Crystal & Case & Theory & Remark & Result \\
\hline
otherwise hydrogen-covered GaN(0001) surface & reaction GeH4(g) + NH2* → NH(GeH3)* + H2(g) (exchange with a surface group; the two bonds swap partners) at a surface Ga atom, 75% H coverage of the top-layer atoms, H bonded to a neighbouring Ga, lateral cell area 1.05 nm² & HSE06-D3(BJ)//r2SCAN+rVV10 & not checked against measurements; the surface rearranged as it relaxed & precursor-state adsorption energy before reaction (negative = bound) -0.71 eV; overall reaction energy, from separated reactants to separated products -0.09 eV; product-complex energy relative to the separated reactants (products adsorbed, not yet desorbed) -0.34 eV; energy cost of desorbing the gaseous product from the surface 0.26 eV \\
the reaction CH3CH2OH* → CH2CH2OH* + H* on Ru(0001) precovered with 5.9 CH3 per nm² & 1.02 nm² cell & RPBE//rev-vdW-DF2 & - & E$_{a}$ of the reverse step, with the products adsorbed apart as the reference 0.96 eV; TS energy vs. gas-phase reactant 1.51 eV \\
Ga on Ni's site in amorphous Ni50Zr50 & mean over sites & r2SCAN & a learned potential made the glass & Bader charge of Ga -1.32 e; volume enclosed by the zero-flux surfaces around Ga 21.2 Å3; magnetic moment of the gallium atom, m(Ga) 0 Bohr magnetons; NN distance around Ga 2.54 angstrom \\
bare anatase TiO$_{2}$(001) & etch step NF3(g) → 2 F (each on 1 Ti) + NF (on 1 O), with the surface's Ti-O and Ti-O parted (NF3 breaking its N-F bond), 1.28 nm^2 surface supercell & r2SCAN+rVV10 & the surface is metastable, as it has a lower form & ZPE correction to the activation energy from the adsorbed state -0.04 eV; zero-point contribution to the energy of the transition state above the separated reactants -0.01 eV; ZPE correction to the adsorption energy before reaction 0.04 eV; change in zero-point energy from the separated reactants to the product 0.03 eV \\
gaseous SiH2BrI & name: bromoiodosilane & G0W0@ωB97X-D3(BJ)//ωB97X-D3(BJ) & not checked against measurements & E$_{B}$ of occupied level 7 (numbered from the HOMO, degenerate levels grouped) 21.6 eV; E$_{B}$ of occupied level 8 (numbered from the HOMO, degenerate levels grouped) 24.7 eV \\
W(110) surface under thermal ALD of W with W(CH$_{3}$)$_{6}$, NH$_{3}$ and H$_{2}$ supplied in turn & doses: 10 Pa for 2 s then 100 Pa for 10 s then 100 Pa for 10 s, with 5 s purges & a mean-field microkinetic model on r2SCAN+rVV10//rev-vdW-DF2 (worse than guessing on published processes) & this model missed its lab check; the model has no sink for the precursor's carbon, so any that stays limits growth; saturation is unsure, as dense layers rebuild the surface; no growth of W, with solid WC favoured; that may be false, as this functional puts deposition too far uphill & net W atom uptake per ALD cycle at 400 °C 0.023 atoms/nm² \\
C-type yttrium oxide & $\mathrm{Hf_{Y}}$–$\mathrm{F_{O}}$ center, charge -2, spin 1, on the Y site with 6 O at a mean 2.28 Å, about C1 symmetry, nucleus: Y with 5 O at 2.26 to 2.34 Å and 1 F at 2.32 Å, 3.69 Å from the atom with the most spin & DD-PBE0 on HSE06 geometries & - & site spin magnetisation (Voronoi-cell integration) 0.047 electrons \\
monoclinic hafnium oxide & $\mathrm{Li_{i}}$–$\mathrm{Mg_{Hf}}$ center, charge 0, spin 1/2, about C1 symmetry, nucleus: O with 1 Li at 1.97 Å and 3 Hf at 2.08 to 2.25 Å, 2.63 Å from the atom with the most spin & DD-PBE0 on HSE06 geometries & this charge is never the stable one & isotropic hyperfine parameter a for ¹⁷O -11.9 MHz; ¹⁷O anisotropic hfi parameter (A∥ − a)/2 -10.2 MHz; site spin magnetisation (Voronoi-cell integration) 0.058 electrons \\